Computed values

Within r²SCAN, amorphous iron-niobium-phosphorus (78 at.% Fe, 9 at.% Nb and 13 at.% P) (remark: a learned potential made the glass) is found to have a density of 7.442 g/cm3, an average coordination number of 12.5, a mean bond distance of 2.616 Å and an E<sub>form</sub> of -0.0521 eV/atom.
Within r²SCAN+rVV10, amorphous Ge25Te40Se21S14 (remark: a learned potential made the glass) is found to have a density of 4.642 g/cm3, a Young's modulus (Y) of 18.1 GPa, an average coordination number of 2.55, a mean bond distance of 2.505 Å and an E<sub>form</sub> of -0.0805 eV/atom.
amorphous Ga22Te53S25 was studied in r²SCAN+rVV10 (remark: a learned potential made the glass), where its density equals 4.889 g/cm3, its Young's modulus (Y) equals 24.9 GPa, its average coordination number equals 2.71, its mean bond distance equals 2.546 Å and its E<sub>form</sub> equals -0.270 eV/atom.
amorphous Si<sub>30.8</sub>Y<sub>3</sub>O<sub>66.2</sub> was studied in r²SCAN+rVV10 (remark: a learned potential made the glass), where its density equals 2.534 g/cm3, its Young's modulus (Y) equals 72.7 GPa, its average coordination number of the cations equals 4.17, its mean bond distance equals 1.703 Å and its E<sub>form</sub> equals -3.02 eV/atom.
Within r²SCAN+rVV10, amorphous Sb16Ge6Te71S7 (remark: a learned potential made the glass) is found to have a density of 5.608 g/cm3, a Young's modulus (Y) of 20.9 GPa, an average coordination number of 2.47, a mean bond distance of 2.784 Å and an E<sub>form</sub> of 0.0325 eV/atom.
Within a learned potential, amorphous germanium-silicon-selenium-sulfur (8 at.% Ge, 12 at.% Si, 56.8 at.% Se and 23.2 at.% S) is found to have a density of 3.198 g/cm3, a total atom concentration of 31.33 atoms/nm³ and an average coordination number of 2.404.
amorphous Al<sub>23</sub>Y<sub>13.6</sub>Sr<sub>6</sub>O<sub>50.5</sub>N<sub>6.9</sub> was studied in r²SCAN+rVV10 (remark: a learned potential made the glass), where its density equals 4.063 g/cm3, its Young's modulus (Y) equals 111 GPa, its average coordination number of the cations equals 5.21, its mean bond distance equals 2.145 Å and its E<sub>form</sub> equals -3.17 eV/atom.
amorphous Zn51Si27Sn13In9 oxide was studied in r²SCAN+rVV10 (remark: a learned potential made the glass), where its density equals 4.853 g/cm3, its Young's modulus (Y) equals 90.2 GPa, its average coordination number of the cations equals 4.53, its mean bond distance equals 1.932 Å and its E<sub>form</sub> equals -2.07 eV/atom.
amorphous Al75Hf10Zr10La5 oxide was studied in r²SCAN+rVV10 (remark: a learned potential made the glass), where its density equals 4.410 g/cm3, its Young's modulus (Y) equals 141 GPa, its average coordination number of the cations equals 5.07, its mean bond distance equals 1.940 Å and its E<sub>form</sub> equals -3.35 eV/atom.
amorphous Si<sub>32.6</sub>Al<sub>1.7</sub>O<sub>61.8</sub>N<sub>3.9</sub> was studied in a learned potential, where its density equals 2.301 g/cm3, its total atom concentration equals 69.14 atoms/nm³ and its average coordination number of the cations equals 3.995.
Within r²SCAN+rVV10, amorphous Si67La20Al13 oxide (remark: a learned potential made the glass) is found to have a density of 3.232 g/cm3, a Young's modulus (Y) of 69.3 GPa, an average coordination number of the cations of 4.56, a mean bond distance of 1.910 Å and an E<sub>form</sub> of -3.17 eV/atom.
amorphous Sn<sub>20.5</sub>Ga<sub>9</sub>In<sub>6.5</sub>O<sub>64.1</sub> was studied in r²SCAN+rVV10 (remark: a learned potential made the glass), where its density equals 6.368 g/cm3, its Young's modulus (Y) equals 121 GPa, its average coordination number of the cations equals 5.54, its mean bond distance equals 2.049 Å and its E<sub>form</sub> equals -1.81 eV/atom.
amorphous Ta41Zn24Ti23W12 oxide was studied in r²SCAN+rVV10 (remark: a learned potential made the glass), where its density equals 6.367 g/cm3, its Young's modulus (Y) equals 89.4 GPa, its average coordination number of the cations equals 5.30, its mean bond distance equals 1.951 Å and its E<sub>form</sub> equals -2.73 eV/atom.
Within r²SCAN+rVV10, amorphous Al<sub>22.4</sub>W<sub>11</sub>O<sub>66.6</sub> (remark: a learned potential made the glass) is found to have a density of 4.734 g/cm3, a Young's modulus (Y) of 94.2 GPa, an average coordination number of the cations of 4.73, a mean bond distance of 1.809 Å and an E<sub>form</sub> of -2.78 eV/atom.
Within r²SCAN+rVV10, amorphous Ge20Se50Te30 (remark: a learned potential made the glass) is found to have a density of 4.650 g/cm3, a Young's modulus (Y) of 15.6 GPa, an average coordination number of 2.45, a mean bond distance of 2.489 Å and an E<sub>form</sub> of -0.0820 eV/atom.
Within r²SCAN+rVV10, amorphous Al<sub>20</sub>Si<sub>19.3</sub>O<sub>44.9</sub>N<sub>15.8</sub> (remark: a learned potential made the glass) is found to have a density of 2.835 g/cm3, a Young's modulus (Y) of 139 GPa, an average coordination number of the cations of 4.19, a mean bond distance of 1.752 Å and an E<sub>form</sub> of -2.52 eV/atom.